Within r2SCAN ΔSCF on r2SCAN+rVV10 geometries, a Hf atom (bonded to 12 C) of intact adsorbed HfCp2Me2 on hydroxylated monoclinic HfO2(-111) surface (2.3 terminal OH/nm², 2.3 bridging OH/nm²) (coverage 0.76 per nm²) (remark: its lab check passed, but had no case like this; its calibration, in a metal, may not carry over; less sure for a transition metal in a compound) is found to have a core-level Hf 4f7/2 binding energy (from the vacuum level of the adsorbate-free surface, calibrated to one measured line) of 21.01 eV.